First-principles data

Calculations on fluorine at a Σ5 coincidence-site-lattice symmetric tilt boundary in fcc Rh, (210) plane and [001] tilt axis (interstitial, 3.1 solute atoms/nm²) with LAK + Landauer transport (remark: the same calculation in r2SCAN missed its lab check on pure metals' clean boundaries; the solute changed the boundary's structure) yield a solute-induced increase in specific grain boundary resistance of 0.182 fΩ m², a RA product of 0.484 fΩ m², a 1 − T̄ (T̄ = mean electron transmission probability) of 53.4 % and a specific Landauer conductance (per unit area) of 1.103 ×10¹⁵ S/m². With B2GP-PLYP-D3(BJ)//ωB97X-D3(BJ), we obtain for the electron-induced dipolar dissociation of gaseous FeBr$_{2}$ into Br⁻ and FeBr⁺ (remark: not checked against measurements) a reaction threshold energy from thermochemistry at 0 K of 8.66 eV. Calculations on the reaction O2* → 2 O* on Ni/Si-terminated NiSi(111) with rev-vdW-DF2 (remark: it probably has a faster way to split) yield an O–O separation in the transition state of the bond undergoing scission of 1.56 Å, a TS imaginary mode frequency with a frozen slab (absolute value) of 96 cm⁻¹, a q$_{Bader}$(ads) at the TS of -1.68 e and a ΔE$_{ZPE}$‡ for the forward reaction of -0.03 eV. Calculations on dissociative ionization of gaseous HfF(NH$_{2}$) into Hf(NH$_{2}$) + F⁺ + 2 e⁻ by electron impact with r²SCAN-D4//ωB97X-D3(BJ) (remark: not checked against measurements; the spin-orbit correction may lower a closed shell slightly too much) yield a reaction threshold energy from thermochemistry at 0 K of 24.45 eV. With HSE06 on r²SCAN geometries, we obtain for an O atom (bonded to 1 In, 1 Ga and 2 Zn at 1.93 to 2.15 Å) in In-Ga-Zn oxide (amorphous, 1:1:2 metal atomic ratio) (pristine structure from quench run 6) (remark: such values missed their lab check; a learned potential made the glass) a C_Q(¹⁷O) of -2.68 MHz. Calculations on the etch step (*N)2(*NH)Ti(NH2) + HF(g) + H2O(g) → (*N)2(*NH)TiF + H2O(g) + NH3(g) (HF replacing NH2, with H2O as the proton's relay; Ti in place of the reacting Si atom) on β-Si$_{3}$N$_{4}$(0001) slab capped with 6.0 NH$_{2}$/nm² and 6.0 NH/nm² (in-plane cell area of 1.50 nm²) with r²SCAN+rVV10 yield a ZPE(TS) − ZPE(adsorbed reactant) of -0.11 eV, a transition-state ZPVE relative to that of the separated reactants of 0.08 eV, a ZPE correction to the coadsorption energy of both molecules before reaction of 0.19 eV and a zero-point energy correction to the reaction energy from separated reactants to separated products of 0.07 eV. With r2SCAN, we obtain for the 180° polarization domain wall on the (110) plane of orthorhombic Zr$_{0.75}$Hf$_{0.25}$O$_{2}$ (space group No. 29, Pca2_1) (a twin that exchanges a and b, by the operation (b,-a,-c), cations ordered with one Hf in each 12-atom cell) (remark: not checked against measurements) a change of P across the DW, with O remaining inside its cation tetrahedron of 103.6 μC/cm2. With HSE06 on r²SCAN geometries, we obtain for an O atom (bonded to 1 In, 1 Ga and 2 Zn at 1.86 to 2.32 Å) in amorphous In-Ga-Zn oxide (In:Ga:Zn = 2:1:3) (defect-free, quenched sample 2) (remark: such values missed their lab check; a learned potential made the glass; the sign means little, as η is near 1) a C_Q(¹⁷O) of -2.29 MHz. With DD-r²SCAN, we obtain for Tc on Hf's site in monoclinic HfO2 (P21/c) (net spin 2 μB at charge +1 and 3 μB at charge 0) (remark: such barriers missed their lab check, and real ones can be far lower) an E$_{b}$ (Marcus), electron capture, q = +1 of 1.45 eV. Calculations on a single Co adatom on suspended graphene with one C vacancy, biaxially stretched by 4% with rev-vdW-DF2 on r²SCAN+rVV10 geometries (remark: not checked against measurements; leaving the opening costs more) yield a through-plane migration barrier across the sheet from the landing site of 1.40 eV. With PBEsol, we obtain for sodium hopping between interstitial positions in CuAu-type In$_{0.5}$Ga$_{0.5}$As (an ordered alloy, path: the lowest for long-range travel within one plane, charge +1) (remark: a rival form or path lies close; not checked against measurements) a lowest principal value of the elastic dipole difference, saddle point minus orientation-averaged ground state (positive = expansive) of -3.0 eV, a middle eigenvalue of ΔP = P$_{saddle}$ − ⟨P$_{ground}$ state⟩, with ⟨ ⟩ the average over orientations (positive for lattice expansion) of 3.0 eV and a largest eigenvalue of ΔP$_{ij}$ = P$_{ij}$(saddle) − ⟨P$_{ij}$(ground state)⟩ averaged over orientations (positive for lattice expansion) of 3.7 eV. Calculations on Ru(PF$_{3}$)$_{4}$⁺ formation from gas-phase RuH(PF$_{3}$)$_{4}$ (e⁻ + RuH(PF$_{3}$)$_{4}$ → Ru(PF$_{3}$)$_{4}$⁺ + H + 2e⁻) with PBE0-D3(BJ)//ωB97X-D3(BJ) (remark: not checked against measurements) yield a reaction threshold energy from thermochemistry at 0 K of 10.16 eV. With scalar-relativistic MP2, we obtain for the isolated neutral Rb–Pt diatomic system (lowest electronic state found, head-on collision, vs. center-of-mass energy) (remark: not checked against measurements) an apsis of the collision at 300 eV of 0.950 Å, an apsis of the collision at 1000 eV of 0.707 Å and an apsis of the collision at 3000 eV of 0.518 Å. Calculations on a Ga atom (bonded to 4 O; 3.38 Å from the defect) at interstitial H (charge -1; as a hydroxyl; nearest metals In at 2.6 Å, In at 2.7 Å, In at 3.0 Å, Zn at 3.0 Å and In at 3.2 Å) in In-Ga-Zn oxide (amorphous, 4:2:3 metal atomic ratio) with r2SCAN (remark: not checked against measurements; a learned potential made the glass; metals trap two of the electrons, and in HSE06 such forms are almost never as stable as charge +1; without the cell's charged background, about 0.2 eV higher per unit of positive charge; with the core hole its sign may differ) yield an initial-state Ga 1s core-level binding energy shift relative to the Ga average in the defect-free film of -0.41 eV and a Ga 1s binding energy shift in the initial-state approximation, relative to the same atom without the defect of 0.12 eV. Calculations on zinc replacing lanthanum in A-type lanthanum oxide (in the q = -1 charge state) with r2SCAN yield a q$_{Bader}$(O) averaged over 3 atoms 2.0 Å from the defect center of -1.36 e, a Bader charge of one O atom 2.1 Å from the defect center of -1.36 e, a q$_{Bader}$(La) averaged over 3 atoms 3.3 Å from the defect center of 2.08 e, a q$_{Bader}$(O) averaged over 3 atoms 3.5 Å from the defect center of -1.42 e, a q$_{Bader}$(La) averaged over 5 atoms 3.9 Å from the defect center of 2.10 e and an average Bader charge of 2 O atoms 4.6 Å from the defect center (lower-valued of 2 types at that distance) of -1.44 e. Calculations on O vacancy in amorphous In–Ga–Zn–O with a cation ratio In:Ga:Zn of 2:1:2 (N = 161 atoms, sample 3) with HSE06 (relaxed in HSE06) + transition-state theory with r²SCAN prefactors (remark: a learned potential made the glass; not checked against measurements) yield a lg(D / cm² s⁻¹) at 100 °C for q = +2 of -19.7, a lg(D / cm² s⁻¹) at 200 °C for q = +2 of -15.9, a lg(D / cm² s⁻¹) at 300 °C for q = +2 of -13.4 and a lg(D / cm² s⁻¹) at 400 °C for q = +2 of -11.8. Calculations on gaseous ZrCl3Br (name: bromotrichlorozirconium) with binary-encounter-Bethe (BEB) theory on Hartree-Fock orbitals with an ωB97M-V threshold (remark: not checked against measurements; Hartree-Fock's electronic state may differ from DFT's) yield a total ionization cross section at an incident electron energy of 12 eV of 0.196 Å², a total ionization cross section at an incident electron energy of 15 eV of 1.76 Å², a total ionization cross section at an incident electron energy of 20 eV of 6.09 Å², a total ionization cross section at an incident electron energy of 30 eV of 11.3 Å², a total ionization cross section at an incident electron energy of 50 eV of 15.4 Å² and a total ionization cross section at an incident electron energy of 70 eV of 16.1 Å². Calculations on an In atom (with a share of the trapped electrons; neighbours O at 2.06 and 2.14 Å; nearest metal Zn at 2.56 Å; 2.48 Å from the defect) at an O vacancy holding one H (charge -1; as H on metal; the missing O was bonded to 2 In and 1 Ga; nearest metals Ga at 2.0 Å, In at 2.6 Å, In at 2.9 Å, Ga at 2.9 Å and Zn at 3.3 Å) in low-density amorphous InGaZnO$_{4}$ (5.53 g/cm³) with LAK ΔSCF on r²SCAN geometries (remark: not checked against measurements; a learned potential made the glass; metals trap two of the electrons, and in HSE06 such forms are almost never as stable as charge +1; without the cell's charged background, about 0.2 eV higher per unit of positive charge) yield a ΔE$_{B}$(In 3d) with respect to the pristine-film In average of -0.25 eV. With HSE06, we obtain for interstitial P in zinc-blende GaSb (F-43m) a shortest P–Ga bond length, q = +1 of 2.27 Å, a shortest P–Ga bond length, q = 0 of 2.27 Å and a shortest P–Ga bond length, q = -1 of 2.23 Å. Calculations on Al(C2H5)Cp adsorbed on Al-terminated Al3Ti(110) with optB88-vdW//rev-vdW-DF2 (remark: the same calculation in rev-vdW-DF2 missed its lab check) yield a formation energy, ΔE$_{form}$, using solid Al, CH$_{4}$ gas and H$_{2}$ gas as references of 5.83 eV. Calculations on a slab model of the tetragonal Hf$_{0.5}$Zr$_{0.5}$O$_{2}$ (101) surface (P42/nmc, free-standing, 5 cation layers) (indexed with a = 3.6 Å, b = 3.6 Å, c = 5.2 Å, alternating Hf/Zr layers, coverage of 2 H$_{2}$O per 45 Å² surface cell on each side) with LDA on r²SCAN+rVV10 geometries (remark: not checked against measurements; it may have no barrier to the lower form; sensitive to the arrangement of H; only metastable) yield an absolute value of the vacuum-level discontinuity across the film of 0.44 eV. With HSE06 ΔSCF on r²SCAN+rVV10 geometries, we obtain for a surface Al atom (bonded to F and 4 O, and to N of the adsorbate; 1.7 Å below the adsorbate-free surface's top heavy atom) beside intact adsorbed N2H4 on F-terminated amorphous Al$_{2}$O$_{3}$ (7.2 F nm⁻²) (adsorption density 0.90 nm⁻²) (remark: its lab check passed, but had no case like this; one small patch, and a learned potential made the glass; the surface is metastable, as it has a lower form) an aluminum 2p3/2 core-electron binding energy shift (ΔCEBE) from the same level in the substrate of 0.48 eV. Calculations on the etch step (*O)3SiH + HF(g) + H2O(g) → (*O)3SiF + H2(g) + H2O(g) (HF replacing H, with H2O as the proton's relay) on α-cristobalite SiO2(101) with 4.9 Si-H per nm² (in-plane cell area of 1.63 nm²) with r²SCAN+rVV10 yield an energy of the highest occupied state of the initial slab, referenced to vacuum of -8.13 eV, a pre-reaction lowest unoccupied energy level of the slab with respect to vacuum of -0.74 eV, a Δμ$_{⊥}$ per cell (initial surface → TS, outward positive) of 0.23 e Å and a Hirshfeld charge at the saddle point on the Si atom taking part in the reaction of 0.51 e. With rev-vdW-DF2, we obtain for the reaction Ru(C6H6)(chd)* → Ru(cyclo[CCHCHCHCHCH])(chd)* + H* on Ru/Si-terminated CsCl-type RuSi(110) (chd: 1,3-cyclohexadiene) (remark: the barrier may be too low, as DFT didn't follow the whole path) a C-H separation at the saddle point for the dissociating bond of 1.46 Å, a TS imaginary mode frequency with a frozen slab (absolute value) of 711 cm⁻¹, a q$_{Bader}$(ads) at the TS of 0.19 e and a ΔE$_{ZPE}$‡ for the forward reaction of -0.11 eV.